[r²SCAN] Ni2Al3 in P-3m1, interstitial O (remark: another form has nearly the same energy): defect relaxation volume (180-site supercell) = 6.3 Å3, separation between the defect atom and its nearest Al neighbour = 1.84 Å, QTAIM charge of the O defect atom = -1.76 e
[transition-state theory on r2SCAN+rVV10] amorphous Si2N2O slab bearing NH2 (1.7 nm⁻²), OH (3.4 nm⁻²) and NH (3.4 nm⁻²), reaction O-H* + MoCl5 → O-MoCl4* + HCl at a full inhibitor layer of (dimethylamino)trimethylsilane (bound by SiMe3(NMe2) + H* → SiC3H9* + C2H7N; 2.5 per nm²), less one molecule per cell,, 1.18 nm² supercell, gas pressure 10 Pa (remark: not checked against measurements; its edge-sharing tetrahedra may be unusually reactive; one patch of a glass that a learned potential made; the slab has a lower form; with estimated vibrations): activation energy from the local Arrhenius slope for gaseous product desorption at 400 °C = 0.30 eV, log10 of the product desorption prefactor in s⁻¹ (400 °C) = 12.8, log10 k_des (k_des in s⁻¹) for the gaseous product at 400 °C = 10.6
[r2SCAN+rVV10] Si(100)-(2×1):H with one H on each dimer atom, etch step (*Ge)2(*SiH)SiH + H(g) → (*Ge)2SiH2 + *SiH• (H• breaking the Si-Si dimer bond; Ge in place of two of the site's Si neighbours), in-plane supercell area: 1.18 nm2: zero-point energy correction to the reaction energy, from separated reactants to product = 0.17 eV
[r²SCAN] interstitial H near the interface of nitrided SiO2 on the polar faces of 4H-SiC, 3.5 Å into the amorphous SiO2 from interface 1, the Si face, (0001), of 4H-SiC against nitrided SiO2, bonded to 1 O at charge +1, bonded to 1 Si at charge -1 (remark: one site in one model; a metastable level in HSE06; the same calculation in HSE06 missed its lab check): E(0/-1) − E_V in terms of the 4H-SiC valence band edge = 1.17 eV
[RPBE on rescaled r2SCAN geometries] Ir in Fm-3m, free-standing [110] nanowire (d = 0.63 nm), 6 atoms/cell (remark: the relaxation wasn't fully converged; functionals differ widely on its moments): highest atom-resolved magnetic moment = 0.47 μ_B, minimum local magnetic moment (negative if antiparallel to the largest) = 0.17 μ_B, signed sum of atomic magnetic moments in the 6-atom cell = 1.92 μ_B
[scalar-relativistic Hartree-Fock] an isolated pair of neutral Co and Ni atoms, lowest electronic state found, relative to the separate atoms (remark: not checked against measurements): interaction energy at a separation of 2 Å = 2.776 eV
[ωB97X-D3(BJ)] gaseous YCl, name: yttrium monochloride: ZPE correction = 0.024 eV, ω_e = 390 cm-1
[RPBE//rev-vdW-DF2] CCHC(O)CHC on the (211) surface of rhodium (remark: the same calculation in rev-vdW-DF2 missed its lab check): formation energy E_f with respect to gaseous CH4, H2O and H2 = 7.25 eV
[r²SCAN] baddeleyite-type HfO2, complex formed by strontium incorporated on the hafnium sublattice and hydrogen in an interstitial position (Sr_{Hf}–H_{i}), M_tot = 1 μ_B at q = -2, M_tot = 0 μ_B at q = -3 (remark: one charge is never the lowest (negative U); the pair isn't bound at some charges; one vibration describes it poorly; the host also self-traps holes; such barriers missed their lab check, and real ones can be far lower): Marcus barrier for hole capture in charge state -3 = 0.01 eV
[HSE06] tetragonal HfO2 (P42/nmc) with cation sites 6.25% occupied by Mo and 3.12% vacant as charge compensation, 0 GPa, Hf29Mo2O64 quasirandom supercell, single configuration (remark: not checked against measurements; the tetragonal cell is distorted, and is tetragonal only on average): theoretical band gap (counting any defect levels) = 3.7 eV
[r2SCAN + a Boltzmann size-effect model] Al5W in P6322, (11-20) top surface, current in that plane and perpendicular to [1-100], single crystal with fully diffuse surfaces (remark: not checked against measurements; its bulk resistivity comes from a calculation that missed its lab check): ρ(295 K) of a square wire, w = h = 5 nm = 92.5 μΩ cm, ρ(295 K) of a square wire, w = h = 10 nm = 52.0 μΩ cm, ρ(295 K) of a square wire, w = h = 20 nm = 31.8 μΩ cm
[HSE06] wurtzite-type Al0.75Sc0.25N with magnesium substituted on 4.17% and zirconium on 4.17% of the cation sites, 0 GPa, Al32Sc12Zr2Mg2N48 quasirandom supercell, single configuration (remark: not checked against measurements): cell length a = 3.258 Å, c = 5.003 Å
[ωB97M-V//r2SCAN+rVV10] amorphous SiO2 with 4.1 OH per nm², reaction O-[C3H9Si]* + AlEt3 → O-AlEt2* + [C3H9Si]Et (AlEt3 = triethylaluminium) at a full inhibitor layer of (dimethylamino)trimethylsilane (bound by SiMe3(NMe2) + H* → SiC3H9* + C2H7N; 2.8 per nm²), less one molecule per cell,, 1.45 nm² cell (remark: not checked against measurements; one patch of a glass that a learned potential made; the slab has a lower form): E_TS − E(separated reactants) = 1.10 eV, activation barrier from the adsorbed state = 2.25 eV, energy change of reaction from isolated reactants to adsorbed products = -1.42 eV, overall reaction energy, separated reactants to separated products = -1.05 eV
[ωB97M-V/SMD//B3LYP-D4] the aqueous cleavage of the Si-O bond of Si(CH3)3-OSi(OH)3 (a cluster model of a silylated oxide or low-k film) by HF2⁻ with NH4⁺, 3 further explicit waters, etchant at 1 mol/L, its parts already together, direct path with no adduct (remark: this method missed its lab check): electronic part (gas phase) of the Gibbs activation barrier at 25 °C = 142.6 kJ mol⁻¹, ΔΔG‡_solv (continuum model, 25 °C) = -113.3 kJ mol⁻¹, ΔZPE‡ at 25 °C = 1.6 kJ mol⁻¹, thermal enthalpy correction to ΔG‡ (excluding ZPE) at 25 °C = 4.3 kJ mol⁻¹, contribution of the entropy of activation to ΔG‡ at 25 °C (−TΔS‡) = 42.1 kJ mol⁻¹
[r2SCAN on r2SCAN+rVV10 geometries] Mo(110)-(2×1) with 0.5 ML of O in threefold hollow sites, Si atom (in Cl2HSi; bonded to H and 2 Cl, and to O of the surface) of reacted SiHCl3 (split into Cl2HSi (on O) and Cl (on Mo)), coverage 0.89 × 10¹⁴ cm⁻² (remark: other products may be lower): atoms-in-molecules (AIM) charge on Si in the ground state = 2.90 e, final-state Bader charge of Si, including the core-hole charge = 2.37 e, Bader electron gain ΔN of the adsorbate in response to core ionization (overestimates the transferred charge) = 0.59
[PBEsol] Al, diffusion of the W_{Al}-v_{Al} complex, path: the lowest for long-range travel (remark: this method missed its lab check): lowest principal component of the activation elastic dipole tensor, transition state minus the orientation average of the ground state (positive if the crystal expands) = -3.9 eV, intermediate principal component of the activation elastic dipole, saddle point minus orientation-averaged ground state (positive if it expands the crystal) = 1.3 eV, ΔP_max, largest principal elastic dipole of the transition state after subtracting the orientation-averaged ground-state dipole (positive for dilatation of the crystal) = 7.5 eV